Calculated properties

At the r²SCAN ΔSCF on r²SCAN+rVV10 geometries level, an F atom (in F5W; bonded to W; F-W 1.85 Å; one of 4 alike) of the adsorbed product of the step O-H* + WF6 → O-WF5* + HF on (110) surface of GaAs with one OH group bound to each outermost gallium atom and one hydrogen atom to each outermost arsenic atom (coverage 0.74 per nm²) (remark: not checked against measurements; the surface is metastable, as it has a lower form; the product may have lower forms) shows an initial-state term of ΔEB(F 1s) relative to F attached to W in WF₆ gas of -1.41 eV.
According to DD-RSH-CAM, Pt in an interstitial position in rhombohedral barium titanium oxide (space group No. 160) (remark: a lower state may be missing; this method missed its lab check on levels) has a zero-phonon line for electron capture in charge state +3 of 3.82 eV, a structural relaxation energy after a defect of charge +3 captures an electron of 0.97 eV, a mean energy of the phonons coupled to electron capture by a center of charge +3 of 74 meV, a lower-bound Huang-Rhys factor for capture of an electron by the defect with charge +3 of 13.1, a classical ΔEb for nonradiative electron capture at charge +3 of 2.08 eV and a free-to-bound emission peak (radiative electron capture, initial q = +3) of 2.85 eV.
At the optB86b-vdW on r²SCAN geometries level, a Mo atom occupying a vanadium lattice site in vanadium aluminium carbide (V₂AlC) (space group No. 194) (remark: not checked against measurements) shows a Mo impurity formation energy, referenced to bulk Mo and bulk V of 0.64 eV.
At the HSE06-D3(BJ)//r²SCAN+rVV10 level, the reaction Zr(HCOO)3* + F* + HCOOH(g) → Zr(HCOO)4* + HF(g) at a top Zr atom (originally bonded to 6 F) on β-ZrF₄(1̄11) slab (1.80 nm² cell) (remark: not checked against measurements; a state may be metastable) shows a reaction energy ΔE for taking up the ligand of 0.16 eV.
At the ωB97M-V//ωB97X-D3(BJ) level, gaseous BPhCl2 (name: dichloro(phenyl)borane) shows a ΔE for cation relaxation from the neutral equilibrium structure of -0.18 eV and a change in anion energy upon geometry optimization from the neutral structure of -0.16 eV.
At the r²SCAN on r²SCAN+rVV10 geometries level, a Cl atom (bonded to Hf of the surface) of reacted WCl6 (split into Cl5W (on Hf and O) and Cl (on Hf)) on OH-terminated m-HfO₂(1̄11) (terminal OH: 2.3 nm⁻², bridging OH: 2.3 nm⁻²) (coverage 0.76 per nm²) (remark: other products may be lower) shows a Cl Bader charge (ground state) of -0.69 e, a Bader charge on core-ionised Cl, counting the hole's positive charge of 0.04 e and a screening electrons gained by the adsorbate with the core hole (Bader count, which overstates charge transfer) of 0.20.
At the BEEF-vdW on rev-vdW-DF2 geometries level, an ordered monolayer of the thiol C11H25NS (R-SH → RS* + ½ H2, R = 11-aminoundecyl) on clean Co(0001) (5.44 molecules per nm², 2 per cell) (remark: not checked against measurements) shows a monolayer formation energy per molecule from the uncoated substrate and the vapor (negative values favorable) of -1.92 eV and a work function of the bare surface of 5.14 eV.
According to r²SCAN+rVV10, a stack of two oppositely oriented GeI₂ monolayers in the AbC CbA arrangement (sites lettered from the bottom, anions in capitals) (remark: not checked against measurements) has an energy measured from that of the AbC AcB stacking sequence of 72.32 meV per unit cell and a van der Waals gap (distance between facing atomic planes) of 4.132 angstrom.
According to r2SCAN, F-43m GaAs containing 6.9×10²⁰ cm⁻³ of Ti_Ga defects (3.12% of Ga sites) (periodic array of neutral dopants, at the undoped r2SCAN lattice, site symmetry -42m) (remark: another form is close in energy, and other methods may prefer it) has a mean lattice strain Δa/a on cell relaxation of 0.142 % and a linear lattice strain per unit dopant concentration of 2.07 Å^3.
According to TASK on r²SCAN geometries, bulk AlSb (F-43m) in which Te substitutes for 6.25% of the Sb (N_Te = 1.1×10²¹ cm⁻³) (periodic array of neutral dopants, at the undoped r2SCAN+rVV10 lattice, no spin-orbit coupling) (remark: not checked against measurements) has an εF − εc for rigid undoped-host bands at matched electron concentration of 0.289 eV and a g(EF) of the undoped host in the rigid-band model at equal electron concentration of 6e+21 per eV per cm³.
At the HSE06-D3(BJ)//r²SCAN+rVV10 level, the etch step *TiF + *O + HF(g) + H2O(g) → *TiF-F + *O-H + H2O(g) (HF splitting its H-F bond over TiF and O, with H2O as the proton's relay) on fluorinated (110) facet of rutile-phase TiO₂ bearing 5.2 terminally bonded and 5.2 bridge-bonded fluorine atoms per nm² (1.15 nm² cell) (remark: not checked against measurements; a better way to the gas may need less; sensitive to the slab's thickness; the product is barely a minimum; the surface is metastable, as it has a lower form) shows a ΔE_des of the gaseous product of 0.59 eV.
At the LAK on r²SCAN geometries level, a Zn atom (bonded to 4 O; 2.26 Å from the defect) at an O vacancy (charge +2; the missing O was bonded to 1 Ga and 3 Zn; nearest metals Ga at 1.8 Å, Zn at 2.2 Å, Zn at 2.3 Å, Zn at 2.3 Å and Zn at 3.1 Å) in non-crystalline Ga-Zn oxide of metal composition Ga:Zn = 1:2 (remark: such values missed their lab check; a learned potential made the glass) shows a nuclear quadrupole coupling constant C_Q of ⁶⁷Zn of 45.8 MHz.
According to PBEsol on rescaled r²SCAN geometries, a freestanding (111) thin film (t = 1.24 nm) of titanium disilicide (TiSi₂) (space group No. 70) (with a the shortest axis and c the longest, 20 atomic layers, both faces Si-terminated and cut 0.28 Å above the next Si layer, with 4.4 Cl atoms/nm² adsorbed in an ordered layer on the top face) has a DOS(EF) normalised by the number of atoms in the conductor of 0.511 states/(eV atom).
At the PBEsol ΔSCF on r²SCAN+rVV10 geometries level, a Si atom (in SiH; bonded to H, and to 3 Rh of the surface) of reacted SiH2 (split into SiH (on Rh) and H (on Rh)) on clean Rh(111) (coverage 1.01 per nm²) (remark: its lab check passed, but had no case like this; other products may be lower) shows a Si 2p3/2 binding energy (referenced to the Fermi level, calibrated to one measured line) of 99.19 eV.
According to optB88-vdW//rev-vdW-DF2, CH₃CHCH on Al/Cu-terminated η2-CuAl(001) (axis setting b < c < a) (remark: the same calculation in rev-vdW-DF2 missed its lab check) has a formation energy ΔEf with respect to gaseous CH₄ and H₂ of 2.37 eV.
At the PBEsol on r²SCAN geometries level, Bi on Al's site in PtAl2 (space group Fm-3m) (rich limits set by the pure elements or spontaneous vacancies, ignoring other compounds) (remark: not checked against measurements) shows a solution energy of Bi under Pt-rich conditions, relative to bulk Bi of 0.46 eV and a solution energy of Bi under Al-rich conditions, relative to bulk Bi of 1.75 eV.
At the HSE06 on r²SCAN geometries level, an O atom (bonded to 3 Ga; 2.23 Å from the defect) at an O vacancy holding one H (charge -1; as H on metal; the missing O was bonded to 1 In and 2 Ga; nearest metals Ga at 1.6 Å, In at 1.7 Å, Ga at 2.2 Å, Ga at 3.3 Å and In at 3.4 Å) in non-crystalline In-Ga oxide of metal composition In:Ga = 1:5 (remark: such values missed their lab check; a learned potential made the glass; metals trap two of the electrons, and in HSE06 such forms are almost never as stable as charge +1; includes a lasting rearrangement of the glass) shows a ¹⁷O quadrupole coupling constant (C_Q) of 4.87 MHz.
At the rev-vdW-DF2 level, atomic nitrogen adsorbed on the silicon-terminated (101̄2) surface of NbSi₂ (the most weakly bound atom of an adsorbed layer of 9.8 N atoms/nm² (10 per cell), with the others left on the surface, most stable site) (remark: the layer reconstructs the surface, and other reconstructions may be lower) shows a Δr_max of the host atoms (due to all N in the cell) of 1.32 angstrom and a host-lattice strain energy per cell due to all N atoms of 6.25 eV.
At the HSE06 level, an Er atom occupying a Si lattice site in zircon-type ZrSiO₄ (remark: the carriers may be the host's own; a charge may not be stable; the host's gap may be too narrow; not checked against measurements; 4f levels left out) shows a (+3/+2) level relative to the valence band maximum of 0.35 eV and a (+3/+2) level's depth below the conduction band minimum of 6.11 eV.
According to r²SCAN with a full core hole, an O atom (neighbours Zn at 2.04 Å (which has 5 O), In at 2.11 Å (6 O), In at 2.18 Å (3 O), In at 2.23 Å (6 O); 3.4 Å from the defect) at an O vacancy (charge 0; the missing O was bonded to 2 In and 2 Zn; nearest metals In at 1.4 Å, Zn at 1.7 Å, In at 2.6 Å, Zn at 2.7 Å and Zn at 3.0 Å) in non-crystalline In-Zn oxide of metal composition In:Zn = 1:1 (1 eV broadening, energy scale calibrated to ZnO's measured peak) (remark: not checked against measurements; a learned potential made the glass; it may ionize in a larger cell) has an O K-edge absorption cross section at the 1st of 2 peaks of 1.10 Mb and an O K-edge XANES peak height (absolute cross section, 2nd of 2 peaks) of 0.72 Mb.
At the rev-vdW-DF2//r²SCAN+rVV10 level, the etch step (*O)SiF3 + HF(g) + H2O(g) → *OH + H2O(g) + SiF4(g) (HF breaking the last Si-O back bond, with H2O as the proton's relay; once the site has reacted with 2 HF) on α-quartz SiO2(10-10) with 7.6 vicinal silanols per nm² (1.31 nm² cell) (remark: r2SCAN+rVV10 missed its lab check on barriers; a higher saddle may lie on the way; a lower path may exist; the saddle covers only a later part of the step) shows a reaction barrier measured from the adsorbed initial state of 1.27 eV and a ΔE‡ measured from the separated reactants of 0.01 eV.
At the binary-encounter-Bethe (BEB) theory on G0W0 levels//ωB97X-D3(BJ) level, gaseous RuF5 (name: ruthenium pentafluoride) (remark: not checked against measurements) shows an electron-impact total ionization cross section (TICS) at 200 eV of 9.55 Å², an electron-impact total ionization cross section (TICS) at 500 eV of 6.39 Å² and an electron-impact total ionization cross section (TICS) at 1000 eV of 4.09 Å².
At the r2SCAN level, S on As's site with added H near the interface of Al2O3 on As-terminated In0.5Ga0.5As(001) (4.0 Å into the In0.5Ga0.5As from interface 1, the upper As-terminated (001) face of In0.5Ga0.5As against Al2O3) (remark: one site in one model; not checked against measurements) shows an energy required to remove the H atom to a free neutral atom at fixed defect charge +1 of 1.17 eV, an energy required to remove the H atom to a free neutral atom at fixed defect charge 0 of 2.45 eV, an Eb vs. free H atom (EF = EV of In₀.₅Ga₀.₅As, positive when bound) of 1.74 eV, an energy released on binding a free H atom with the Fermi level in the middle of the In₀.₅Ga₀.₅As band gap of 1.84 eV and an Eb vs. free H atom (EF = Ec of In₀.₅Ga₀.₅As, > 0 if bound) of 1.93 eV.
According to HSE06 on r²SCAN geometries, an O atom (bonded to 1 Ga and 2 Zn at 1.80 to 1.95 Å) in amorphous Ga-Zn oxide (Ga:Zn = 2:1) (defect-free, quenched sample 8) (remark: such values missed their lab check; a learned potential made the glass) has a ¹⁷O quadrupole coupling constant (C_Q) of 5.03 MHz.